Crystal; Space group; System; Functional; Result
As2Se5; Fdd2; -; DFT-PBEsol; "lattice constant a 11.75 Å; lattice constant b 29.69 Å"
ordered Ir2Te0.75S2.25; P1; -; r2SCAN-L; electron effective mass 0.82 electron masses
LaIr2GeSi (100) surface; I4mm; film 8.3 angstroms in thickness; DFT-HSE06; density of states within about 0.2 eV of the Fermi level 0.284 states/eV per atom
La2WMoC3; Cm; (010) surface, 8.5 Å film; HISS; work function 2.73 eV
LiBaBiICl5; P1; -; DFT-PBEsol; volume 30.6 Å³ per atom
Ba3ZrTa2O9; P4/mmm; S atom occupying an O lattice site (site 2 of 4), substitution level 1/18; SevenNet-l3i5 (machine-learned potential); substitution energy 3.60 eV
Bi2Se2ICl; Pmn21; -; MACE-MPA-0 (machine-learned potential); highest zone-centre vibration of the computed cell 188.4 cm⁻¹
Ba2VO4 (001) surface; I4/mmm; film 19.9 angstroms in thickness; MS0; magnetic moment 0.14 μB per atom